First-principles data

[DFT-HSE06] rhombohedral Mo2Cr3Fe in R-3m, rhombohedral, at 4 GPa (remark: without LO-TO splitting): highest-frequency Γ mode without LO–TO splitting = 369 cm-1
[DFT-PBEsol] tetragonal MoTaO4 in P-421m, tetragonal (remark: without LO-TO splitting): highest-frequency Γ mode without LO–TO splitting = 722 cm-1
[DFT-HSE06] NbCoGa2 in P4/mmm (remark: without LO-TO splitting): highest-frequency Γ mode without LO–TO splitting = 246 cm-1
[PET-MAD-S 1.6 (machine-learned potential)] chalcopyrite zinc silicon nitride (remark: without LO-TO splitting): highest-frequency Γ mode without LO–TO splitting = 878 cm-1
[DFT-r2SCAN] tetragonal SrPbSSe in P4/mmm, tetragonal (remark: without LO-TO splitting): highest-frequency Γ mode without LO–TO splitting = 194 cm-1
[BEEF-vdW] tetragonal Ta2MoIr in P4/mmm, tetragonal (remark: doubtful: differences from other cells or methods may come from unequal k-meshes, smearings or other settings; without LO-TO splitting): highest-frequency Γ mode without LO–TO splitting = 231 cm-1
[DFT-HSE06] cubic MgLuScIn in F-43m, cubic (remark: without LO-TO splitting): highest-frequency Γ mode without LO–TO splitting = 242 cm-1
[DFT (LDA)] CsGaTe2 in P42/m (remark: without LO-TO splitting): highest-frequency Γ mode without LO–TO splitting = 248 cm-1